[DFT (r2SCAN)] amorphous mixed oxide of indium, gallium and zinc in the atomic proportions 2:2:1, Zn atom (bonded to 4 O; 3.46 Å from the defect) at interstitial H (charge -1; as H on metal; nearest metals Zn at 1.7 Å, Ga at 1.7 Å, Ga at 3.1 Å, Ga at 3.4 Å and Zn at 3.5 Å) (remark: such values missed their lab check; a learned potential made the glass; usually not the lowest form at this charge): ⁶⁷Zn quadrupole coupling C_Q (eQV_zz/h) = 31.6 MHz, quadrupolar asymmetry parameter ηQ = 0.50
[transition-state theory on rev-vdW-DF2//r²SCAN+rVV10] low-cristobalite SiO2(101) with 4.9 single silanol groups per square nanometre, reaction O-SiH3* + O3 → O-SiH2(OOOH)* (oxidant's insertion; following O-H* + SiH3(NiPr2) → O-SiH3* + HNiPr2; the grafted Si is bonded to one O of the surface), 1.63 nm² cell (remark: not checked against measurements; one determinant describes ozone poorly): base-10 logarithm of the per-site rate (s⁻¹, per free site) of barrier crossing from the gas at 1 Torr and 100 °C = 1.6, base-10 logarithm of the per-site rate (s⁻¹, per free site) of barrier crossing from the gas at 1 Torr and 200 °C = 1.8, base-10 logarithm of the per-site rate (s⁻¹, per free site) of barrier crossing from the gas at 1 Torr and 300 °C = 1.9, base-10 logarithm of the per-site rate (s⁻¹, per free site) of barrier crossing from the gas at 1 Torr and 400 °C = 2.1, log10(k/s⁻¹) from the adsorbed state at 100 °C = 8.7, log10(k/s⁻¹) from the adsorbed state at 200 °C = 9.4
[B2GP-PLYP-D3(BJ)//ωB97X-D3(BJ)] the gas-phase dissociative ionization e⁻ + InF2Cl → InFCl⁺ + F + 2 e⁻ (remark: not checked against measurements): thermochemical threshold Eth(0 K) = 12.90 eV
[r²SCAN+rVV10//rev-vdW-DF2] reaction CH3OH* → CH3* + OH* on Ru(0001) precovered with 1.9 (EtCp) per nm², 1.59 nm² cell (remark: the same calculation in rev-vdW-DF2 missed its lab check on clean surfaces' barriers; a structure isn't fully relaxed; it binds differently on the clean surface; the clean surface's cell may differ in width): change in transition-state energy from the clean surface, with both energies relative to the gas = -0.24 eV